PET-OMAD-S (machine-learned potential) gives tetragonal Pt3RuSi4Zr2 (P-4m2, tetragonal) a bulk modulus of 185 GPa.
GGA-PBEsol gives cubic As4Si3 (P-43m, cubic) a bulk modulus of 64 GPa.
SevenNet-l3i5 (machine-learned potential) gives cubic CdNi2Sc (Fm-3m, cubic) (lattice fixed to that of ScPd2Cd) a bulk modulus of 51 GPa.
GGA-PBEsol predicts that hexagonal AsSc (P6_3/mmc, hexagonal) (lattice fixed to that of ScSb) has a bulk modulus of 36 GPa.
LDA predicts that cubic Al2Ni (Fm-3m, cubic) has a bulk modulus of 130 GPa.
GGA-PBEsol gives orthorhombic Mo2NbSi2Zr (Pmn2_1, orthorhombic) a bulk modulus of 209 GPa.
HSE06 predicts that TaPd2Au (I4/mmm) (on the lattice of TaPd2Cu) has a bulk modulus of 325 GPa.
GGA-PBEsol predicts that cementite-type CCr3 has a bulk modulus of 316 GPa.